| crystal | system | functional | remark | +1/0 trap level above the valence band edge of amorphous SiO2 [eV] | E_C − E_t (+1/0, a-SiO2) [eV] |
|---|---|---|---|---|---|
| interstitial C near the interface of nitrided SiO2 on the polar faces of 4H-SiC | 5.5 Å into the amorphous SiO2 from interface 1, the Si face, (0001), of 4H-SiC against nitrided SiO2, bonded to 1 O + 1 Si at charge +2, bonded to 1 O + 2 Si at charge -1 | hybrid DFT (HSE06) | one site in one model; a metastable level; includes a wider rearrangement of the stack; this method missed its lab check | 2.65 | 4.83 |